* As2 Ga4 P1 Sb1 (space group P4̄2m, tetragonal): PBEsol isotropic aggregate VP 4.834 km/s, aggregate shear-wave velocity VS 2.803 km/s, elastic Debye temperature θD 323.9 K
* rock-salt cadmium oxide: optB88-vdW isotropic aggregate VP 5.324 km/s, aggregate shear-wave velocity VS 2.705 km/s, elastic Debye temperature θD 381.4 K [experimental value: Debye temperature 415 K (cubic)]